DFT results

low-density a-InGaZnO₄ (ρ = 5.53 g/cm³), Zn atom (with a share of the trapped electrons; neighbours O at 2.01, 2.01 and 2.06 Å; nearest metal Ga at 2.51 Å; 1.76 Å from the defect) at an O vacancy (charge 0; the missing O was bonded to 1 In, 2 Ga and 1 Zn; nearest metals Ga at 1.7 Å, Zn at 1.8 Å, In at 2.4 Å, Ga at 2.5 Å and Ga at 3.4 Å)
functional: r²SCAN
remark: such values missed their lab check; a learned potential made the glass
⁶⁷Zn quadrupole coupling C_Q (eQV_zz/h): 13.1 MHz
quadrupolar asymmetry parameter ηQ: 0.83

amorphous mixed oxide of indium, gallium and zinc in the atomic proportions 1:1:4, Zn atom (bonded to 4 O and 1 H; to 4 O without the defect; 1.89 Å from the defect) at an O vacancy holding two H (charge +2; as one H on metal and a hydroxyl; the missing O was bonded to 2 Ga and 1 Zn; nearest metals Ga at 1.8 Å, Zn at 1.9 Å, Ga at 2.0 Å, Ga at 3.2 Å and Ga at 3.4 Å)
functional: LAK on r2SCAN geometries
remark: such values missed their lab check; a learned potential made the glass
⁶⁷Zn quadrupole coupling C_Q (eQV_zz/h): -17.2 MHz

non-crystalline In-Zn oxide of metal composition In:Zn = 1:2, Zn atom (bonded to 4 O at 1.95 to 1.99 Å), defect-free quenched configuration #2
functional: HSE06 on r2SCAN geometries
remark: such values missed their lab check; a learned potential made the glass
⁶⁷Zn quadrupole coupling C_Q (eQV_zz/h): 9.5 MHz

amorphous mixed oxide of indium, gallium and zinc in the atomic proportions 1:4:1, Zn atom (bonded to 4 O at 1.92 to 2.29 Å), defect-free quenched configuration #1
functional: HSE06 on r2SCAN geometries
remark: such values missed their lab check; a learned potential made the glass
⁶⁷Zn quadrupole coupling C_Q (eQV_zz/h): 34.1 MHz